Computed values

crystal  case  functional  remark  shortest adsorbate–surface S–Ru distance [Å]
BuSH adsorbed on bare Ru(0001)  coverage 0.99 per nm², intact  vdW-DF2  at best metastable, as a reacted form is lower in r2SCAN+rVV10  2.43
H2S adsorbed on bare RuAl(110)  coverage 1.00 per nm², intact  vdW-DF2  at best metastable, as a reacted form is lower in r2SCAN+rVV10  2.50